Calculated properties

At the r²SCAN+D3(BJ) level, Al₅GaP₅As (No. 8) (+2% equibiaxial strain in (001)) shows an energy difference ΔE with respect to the unstrained lattice of 9.657 meV per atom and an average of the two in-plane principal stresses (tension taken as positive) of 3.672 GPa.
At the GFN1-xTB (tight binding) level, ordered Sn₀.₂₅Ge₀.₇₅ (No. 115) (+3.38% shear deformation between [110] and [001]) shows an energy difference ΔE with respect to the unstrained lattice of 3.092 meV per atom and a stress in shear of 1.087 GPa.
According to PBEsol, ordered Ag₂AuTa₀.₅Nb₀.₅S₄ (No. 115) (-1% equibiaxial strain in (001)) has an energy difference ΔE with respect to the unstrained lattice of 1.206 meV per atom and an average of the two in-plane principal stresses (tension taken as positive) of -0.763 GPa.
According to r2SCAN, rhombohedral tetraaluminium tricarbide (No. 166) (-1.2% axial strain in the [11-20] direction) has an energy difference ΔE with respect to the unstrained lattice of 1.628 meV per atom and a stress along the uniaxial loading direction (positive for tension) of -3.771 GPa.
At the PBEsol+D3(BJ) level, Al₂GaP₂As (No. 119) (+4.5% biaxial strain in (001), no Poisson relaxation) shows an energy difference ΔE with respect to the unstrained lattice of 45.81 meV per atom and an average of the two in-plane principal stresses (tension taken as positive) of 7.184 GPa.
According to LDA, ordered AlP₀.₅As₀.₅ (No. 115) (-2.4% axial strain in the [001] direction) has an energy difference ΔE with respect to the unstrained lattice of 2.968 meV per atom and a stress along the uniaxial loading direction (positive for tension) of -1.793 GPa.
According to r²SCAN+D4, Lu₂O₂Te (No. 164) (+1% equibiaxial strain in (10-10)) has an energy difference ΔE with respect to the unstrained lattice of 2.413 meV per atom and an average of the two in-plane principal stresses (tension taken as positive) of 2.155 GPa.
According to PBEsol, TiBaLi₂O₄ (No. 121) (-0.75% axial strain in the [001] direction) has an energy difference ΔE with respect to the unstrained lattice of 0.226 meV per atom and a stress along the uniaxial loading direction (positive for tension) of -0.757 GPa.
At the r2SCAN level, hexagonal tungsten silicide (No. 180) (-1% axial strain in the [1-100] direction) shows an energy difference ΔE with respect to the unstrained lattice of 1.782 meV per atom and a stress along the uniaxial loading direction (positive for tension) of -4.339 GPa.
According to PET-OMAD-S (machine-learned potential), L12 trinickel silicide (+2% strain along the [110] axis, no transverse cell relaxation) has an energy difference ΔE with respect to the unstrained lattice of 5.037 meV per atom and a stress along the uniaxial loading direction (positive for tension) of 7.351 GPa.
According to PBEsol, lithium indium ditelluride (No. 164) (-1.5% axial strain in the [11-20] direction) has an energy difference ΔE with respect to the unstrained lattice of 1.009 meV per atom and a stress along the uniaxial loading direction (positive for tension) of -0.843 GPa.
According to r2SCAN, orthorhombic tridymite (SiO2) (C2221) (+2% biaxial strain in the (100) plane) has an energy difference ΔE with respect to the unstrained lattice of 3.356 meV per atom and an average of the two in-plane principal stresses (tension taken as positive) of 1.752 GPa.
According to optB86b-vdW, ordered ZnGe₀.₅Si₀.₅N₂ (No. 121) (-3% strain along the [001] axis, no transverse cell relaxation) has an energy difference ΔE with respect to the unstrained lattice of 9.267 meV per atom and a stress along the uniaxial loading direction (positive for tension) of -8.967 GPa.
At the SCAN+rVV10 level, tetragonal SiS2 (I-42d) (+3.38% shear strain between [110] and [001]) shows an energy difference ΔE with respect to the unstrained lattice of 3.157 meV per atom and a stress in shear of 1.375 GPa.
According to r2SCAN, hexagonal cadmium monosulfide (+1% axial strain in the [1-100] direction) has an energy difference ΔE with respect to the unstrained lattice of 0.332 meV per atom and a stress along the uniaxial loading direction (positive for tension) of 0.490 GPa.
At the PBEsol level, plumbic oxide (No. 87) (-1.5% axial strain in the [110] direction) shows an energy difference ΔE with respect to the unstrained lattice of 0.355 meV per atom and a stress along the uniaxial loading direction (positive for tension) of -0.466 GPa.
At the r2SCAN level, ordered In₀.₅Ga₀.₂₅Al₀.₂₅N (No. 111) (-1% equibiaxial strain in (001)) shows an energy difference ΔE with respect to the unstrained lattice of 1.838 meV per atom and an average of the two in-plane principal stresses (tension taken as positive) of -2.151 GPa.
According to r2SCAN, Sc3AlN4 (Cmmm) (-1.5% biaxial strain in the (001) plane, other dimensions held) has an energy difference ΔE with respect to the unstrained lattice of 9.077 meV per atom and an average of the two in-plane principal stresses (tension taken as positive) of -8.877 GPa.
According to GFN1-xTB (tight binding), In₆NP₂As₃ (No. 156) (+2% biaxial strain in (0001), no Poisson relaxation) has an energy difference ΔE with respect to the unstrained lattice of 7.781 meV per atom and an average of the two in-plane principal stresses (tension taken as positive) of 2.371 GPa.
According to r2SCAN, ordered Cd₀.₂Zn₀.₈Se₀.₄Te₀.₆ (No. 160) (+2% strain along the [1-100] axis, no transverse cell relaxation) has an energy difference ΔE with respect to the unstrained lattice of 2.836 meV per atom and a stress along the uniaxial loading direction (positive for tension) of 1.624 GPa.
At the LDA level, ZrPtGa (P63/mmc) (+1.5% uniaxial strain along [11-20]) (remark: doubtful) shows an energy difference ΔE with respect to the unstrained lattice of 2.540 meV per atom.
At the PET-MAD-S 1.6+D3(BJ) (machine-learned potential) level, kawazulite (Bi₂Te₂Se) (+1.8% shear deformation between [11-20] and [1-100]) shows an energy difference ΔE with respect to the unstrained lattice of 0.704 meV per atom and a stress in shear of 0.398 GPa.
At the LAK level, SnGe2Si5 (P-42m) (+2% uniaxial strain along [001]) shows an energy difference ΔE with respect to the unstrained lattice of 3.320 meV per atom and a stress along the uniaxial loading direction (positive for tension) of 2.343 GPa.
According to MACE-MPA-0 (machine-learned potential), silver indium ditelluride (No. 122) (-2.4% biaxial strain in (100), no Poisson relaxation) has an energy difference ΔE with respect to the unstrained lattice of 10.27 meV per atom and an average of the two in-plane principal stresses (tension taken as positive) of -2.069 GPa.